Ag2BrCl3 (Pm), 2D sheet, 5-layer-thick film by r2SCAN+D3(BJ) (remark: doubtful) => work function 7.0 eV
RhPtGe (F-43m), (110) surface plane, d_slab = 4.1 Å by HSE06 => work function 5.2 eV